Simulation summary

We ran DFT-r2SCAN on an O atom (bonded to 3 Ga; to 2 Ga and 1 Zn without the defect; 3.23 Å from the defect) at interstitial H (charge -1; as a hydroxyl; nearest metals Ga at 2.4 Å, Ga at 2.5 Å, Ga at 2.5 Å, Ga at 2.6 Å and Zn at 2.6 Å) in amorphous gallium-zinc oxide (5:1 Ga:Zn) (remark: such values missed their lab check; a learned potential made the glass; metals trap two of the electrons; includes a lasting rearrangement of the glass) and found that its quadrupole coupling C_Q of ¹⁷O is 5.70 MHz and its field-gradient asymmetry η is 0.45. We ran DD-r²SCAN on the Ca$_{\mathrm{Ga}}$-Hf$_{\mathrm{Ga}}$ complex in beta-gallium sesquioxide (minimum-energy configuration at every charge state) (remark: not checked against measurements) and found that its lowest principal value of the elastic dipole (positive if it expands the crystal) (charge 0) is 22.7 eV, its middle principal value of the elastic dipole (positive if it expands the crystal) (charge 0) is 25.3 eV and its highest principal value of the elastic dipole (positive if it expands the crystal) (charge 0) is 28.3 eV. We ran harmonic transition-state theory on rev-vdW-DF2 on Zr(CH$_{2}$)(CH$_{3}$)* → Zr(CH$_{3}$)* + CH$_{2}$* on aluminum-terminated D0₂₃-phase ZrAl$_{3}$(110) (remark: this method missed its lab check on barriers; the saddle has no imaginary mode on a rigid slab) and found that its log10 of the forward rate constant in s⁻¹ (200 °C) is 3.2, its log10 of the forward rate constant in s⁻¹ (300 °C) is 4.9, its log10 of the forward rate constant in s⁻¹ (400 °C) is 6.1 and its log10 of the backward rate constant in s⁻¹ (300 °C, per site at unit coverages) is 4.8. We ran r²SCAN+rVV10 on the etch step (*O)3Si(OH) + HCl(g) → (*O)2SiCl(OH) + *OH (HCl breaking the Si-O back bond) on amorphous SiO2 with 1.4 free OH per nm² (at the Si that starts bonded to O at 1.62, O at 1.63, O at 1.65 and O at 1.66 Å, whose 1.66 Å bond breaks, 1.45 nm² cell) (remark: one patch of a glass that a learned potential made; one site of one small amorphous model; the surface is metastable, as it has a lower form; charges from the smooth valence density) and found that its Bader charge of the reacting Si atom at the transition state is 3.18 e, its Bader charge of the reacting O atom at the transition state is -1.54 e, its Bader charge of the reacting Cl atom at the transition state is -0.69 e and its Bader charge of the reacting H atom at the transition state is 0.64 e.